Calculations on the (100) surface of Ga2AlSb3 (Cmc21) (6.5 Å film) with r²SCAN+D3(BJ)-ATM yield an electron affinity of 4.35 eV.